Calculated properties

r2SCAN + spin-orbit coupling gives negative charge carriers (e⁻) in AsIrSb (P2<sub>1</sub>/c, no. 14) (remark: The undoped crystal's own electrons and holes change the coefficient by 10 μV/K or more up to 10¹⁹ per cm³ at 900 K, and the second set's often at heavier doping and lower temperature too. Those values hang on the gap, and on giving electrons and holes the same relaxation time. r2SCAN usually makes a gap too narrow. HSE06 gives these bands a gap of 1.22 eV) a highest power factor over relaxation time (300 K) of 26 ×10¹⁰ W/(m K² s), a highest power factor over relaxation time (600 K) of 58 ×10¹⁰ W/(m K² s) and a highest power factor over relaxation time (900 K) of 77 ×10¹⁰ W/(m K² s). r2SCAN+rVV10 gives AlAsSe<sub>3</sub> (C2/m, no. 12) an isochoric specific heat at 298 K of 0.341 J/(g K). r2SCAN + spin-orbit coupling predicts that holes in Sn3As2S6 (P-3) (remark: The undoped crystal's own electrons and holes change the coefficient by 10 μV/K or more up to 10¹⁸ per cm³ at 600 K and up to 10¹⁹ at 900 K, and the second set's often at heavier doping and lower temperature too. Those values hang on the gap, and on giving electrons and holes the same relaxation time. r2SCAN usually makes a gap too narrow. HSE06 gives these bands a gap of 0.76 eV) has a highest power factor over relaxation time (300 K) of 2.0 ×10¹⁰ W/(m K² s), a highest power factor over relaxation time (600 K) of 5.5 ×10¹⁰ W/(m K² s) and a highest power factor over relaxation time (900 K) of 9.9 ×10¹⁰ W/(m K² s). r2SCAN gives TlPd<sub>2</sub>Se<sub>3</sub> (thallium palladium selenide) (P-3m1, no. 164) (remark: without LO-TO splitting) a highest zone-center phonon frequency of 236 cm-1.